Calculations on aluminum arsenide (+0.75% biaxial strain in the (001) plane) with GFN1-xTB (tight binding) yield an E_strain of 0.555 meV/atom and an average in-plane stress (tensile positive) of 0.550 GPa.

With CHGNet 0.3.0 (machine-learned potential), we obtain for orthorhombic GeSiSn (Imm2) (-1.6% biaxial strain in the (100) plane) (remark: doubtful: it relaxed to a cell whose proportions differ from the given one's by over 8%) an E_strain of 1.899 meV/atom and an average in-plane stress (tensile positive) of -0.689 GPa.

Calculations on 4H-silicon carbide (+1% biaxial strain in the (11-20) plane) with GFN1-xTB (tight binding) yield an E_strain of 3.164 meV/atom and an average in-plane stress (tensile positive) of 4.439 GPa.

With CHGNet 0.3.0 (machine-learned potential), we obtain for Ga3AsP2O12 (C2) (-1.6% biaxial strain in the (001) plane) an E_strain of 0.757 meV/atom and an average in-plane stress (tensile positive) of -0.562 GPa.

Calculations on a nanosheet of ordered Hf₀.₅Zr₀.₅Se₂ (+3% uniaxial strain along a shortest lattice vector, other dimensions held) with PET-MAD-S 1.6 (machine-learned potential) yield an E_strain of 7.365 meV/atom and a σ_2D (uniaxial, tensile positive) of 1.864 N/m.

Calculations on Ti2Ni (Fd-3m) (+1.2% uniaxial strain along [001]) with PET-MAD-S 1.6 (machine-learned potential) yield an E_strain of 0.483 meV/atom and a stress along the uniaxial loading direction (positive for tension) of 0.904 GPa.

With DFT (PBE), we obtain for high-temperature clinoenstatite (magnesium metasilicate) (C2/c) (-2% uniaxial strain along [001]) an E_strain of 2.517 meV/atom and a stress along the uniaxial loading direction (positive for tension) of -3.394 GPa.

With DFT (PBEsol), we obtain for orthorhombic CGeSn₂ (I2₁2₁2₁) (+3.6% biaxial strain in the (001) plane, other dimensions held) an E_strain of 27.23 meV/atom and an average in-plane stress (tensile positive) of 5.486 GPa.

With MEAM (force field), we obtain for aluminum nitride (+3.6% shear strain between [0001] and [1-100]) an E_strain of 2.882 meV/atom and a shear stress of 2.435 GPa.

Calculations on a nanosheet of zirconium pentatelluride (+2.4% biaxial strain in its plane) with DFT (PBEsol) yield an E_strain of 10.70 meV/atom and a mean in-plane stress (σ_xx + σ_yy)/2 (negative in compression) of 1.583 N/m.

With MACE-MPA-0 (machine-learned potential), we obtain for trigonal MgMn₅S₃Se₃ (P3m1) (+3% biaxial strain in the (10-10) plane) an E_strain of 7.938 meV/atom and an average in-plane stress (tensile positive) of 1.768 GPa.

Calculations on L10 RhTi (-2% biaxial strain in the (110) plane) with PET-OMAD-S (machine-learned potential) yield an E_strain of 8.006 meV/atom and an average in-plane stress (tensile positive) of -4.497 GPa.

With DFT-LDA, we obtain for monoclinic Ge₂N₄Si (P2₁/m) (+1.6% biaxial strain in the (001) plane) (remark: doubtful) an E_strain of 6.959 meV/atom.

Calculations on rhombohedral ordered In₀.₂Ga₀.₈As₀.₄Sb₀.₆ (R3m) (+3% biaxial strain in the (0001) plane, other dimensions held) with PET-OMat-S (machine-learned potential) yield an E_strain of 17.55 meV/atom and an average in-plane stress (tensile positive) of 3.024 GPa.

With DFT-LDA, we obtain for double perovskite Ba2ScNbO6 (Fm-3m) (+1.6% biaxial strain in the (001) plane) an E_strain of 7.446 meV/atom and an average in-plane stress (tensile positive) of 5.380 GPa.

Calculations on tetragonal Cu₂GaMnSe₄ (I4̄) (-1.6% biaxial strain in the (001) plane) with PET-OMat-S (machine-learned potential) yield an E_strain of 1.875 meV/atom and an average in-plane stress (tensile positive) of -0.831 GPa.

Calculations on tetragonal Cu₂Si₄TaY (P4mm) (+2.4% biaxial strain in the (110) plane, other dimensions held) with MACE-MPA-0 (machine-learned potential) yield an E_strain of 16.78 meV/atom and an average in-plane stress (tensile positive) of 6.574 GPa.

Calculations on tetragonal ordered W₀.₂Mo₀.₈ (I4/m) (+1% biaxial strain in the (100) plane) with EAM (force field) yield an E_strain of 4.752 meV/atom and an average in-plane stress (tensile positive) of 4.762 GPa.

Calculations on monoclinic HfPtS₄ (P2/m) (+1.5% biaxial strain in the (100) plane) with DFT-LDA yield an E_strain of 3.885 meV/atom and an average in-plane stress (tensile positive) of 2.213 GPa.

Calculations on trigonal HfN₂W (P3̄m1) (-0.5% biaxial strain in the (10-10) plane) with SevenNet-l3i5 (machine-learned potential) yield an E_strain of 0.881 meV/atom and an average in-plane stress (tensile positive) of -2.433 GPa.

With rigid-ion Morse (force field), we obtain for orthorhombic ordered Sn₀.₅Ge₀.₅TiO₄ (Pmmm) (+0.8% uniaxial strain along [001]) an E_strain of 0.866 meV/atom and a stress along the uniaxial loading direction (positive for tension) of 3.263 GPa.

With PET-MAD-S 1.6 (machine-learned potential), we obtain for orthorhombic F₂INaO₂ (Cmcm) (-1.2% biaxial strain in the (010) plane) an E_strain of 1.447 meV/atom and an average in-plane stress (tensile positive) of -1.294 GPa.

Calculations on kappa-alumina (-2.4% biaxial strain in the (010) plane) with DFT (r2SCAN) yield an E_strain of 14.16 meV/atom and an average in-plane stress (tensile positive) of -10.40 GPa.

With DFT (PBE), we obtain for indium nitride (+2.4% biaxial strain in the (0001) plane) an E_strain of 12.70 meV/atom and an average in-plane stress (tensile positive) of 5.244 GPa.